Computed values

gas-phase reaction Mg(SiMe3)2 → Mg(SiMe3) + SiMe3 by ωB97M-V//PBE0-D3(BJ) (remark: not checked against measurements) -> bond dissociation enthalpy at 298 K 228.6 kJ/mol, Gibbs energy of reaction at 298 K and 1 bar 179 kJ/mol, Gibbs energy of reaction at 500 K and 1 bar 142 kJ/mol, Gibbs energy of reaction at 700 K and 1 bar 106 kJ/mol